compound, space group, system, method, volume [Å³/atom]
IrCu2, P-3m1, -, rSCAN, 12.7
Ru2PtNi, Cmmm, +1.6% biaxial strain in the (100) plane, LAK, 14.2
N3Ta2Ti, #194, -, r²SCAN+SOC, 10.4
AlAsGa2P2, #156, (0001) plane strained biaxially by +1.2%, PBEsol+D3(BJ), 21.2